First-principles data

[r²SCAN with half a core hole] amorphous phase of In-Ga-Zn-O with 2:1:3 cation stoichiometry, O atom (neighbours Zn at 1.83 Å (which has 3 O), Zn at 1.96 Å (4 O), Zn at 2.02 Å (4 O), In at 2.40 Å (6 O); 2.82 Å from the defect) at an O vacancy (charge +2; the missing O was bonded to 1 Ga and 3 Zn; nearest metals Zn at 2.2 Å, Ga at 2.2 Å, Zn at 2.2 Å, Zn at 2.6 Å and Ga at 3.2 Å), 1 eV broadening, energy scale calibrated to ZnO's measured peak (remark: such values missed their lab check; a learned potential made the glass; includes a lasting rearrangement of the glass): O K-edge absorption onset at a cross section of 0.25 Mb = 531.53 eV, spectral centroid E_c of the oxygen K-edge absorption in the range 528 to 548 eV = 538.65 eV, photon energy of the 1st of 4 absorption maxima at the oxygen K edge = 533.8 eV, O K-edge XAS peak position (peak 2 of 4) = 535.5 eV, O K-edge XAS peak energy E_peak (3rd of 4) = 540.9 eV, photon energy of the 4th of 4 absorption maxima at the oxygen K edge = 545.9 eV
[RPBE on rescaled r²SCAN geometries] Pt₂Al₃ (P3̄m1), freestanding 0.21-nm-thick (011̄2)-oriented thin film, 3 atomic layers (remark: this method missed its lab check on elements' work functions; may not be converged in k-points): Φ = 4.57 eV
[PBEsol on rescaled r²SCAN geometries] Mo2C (Pbcn), interstitial Cl, most stable site, Cl next to 6 Mo and 3 C, host C displaced off the lattice sites, Cl taken from Cl2 gas (remark: not checked against measurements; the lowest interstitial has a host atom off its site, which may take a high barrier to reach; in the undisturbed crystal it would dissolve less, bind to vacancies more strongly and perhaps move faster): dissolution energy neglecting zero-point vibrations = 4.74 eV, energy of solution corrected for zero-point vibrations using r2SCAN frequencies = 4.79 eV
[PBE0-D3(BJ)//ωB97X-D3(BJ)] gas-phase silylation Pt(MeCp)(CH3)3 + Si2Cl6 → Pt(SiCl3)(MeCp)(CH3)2 + SiCl3CH3 (remark: not checked against measurements; part of the path wasn't followed, so the barrier may be higher; a far lower saddle may exist): activation enthalpy ΔH‡ at 298 K for the singlet pathway from isolated reactants = 193.8 kJ mol⁻¹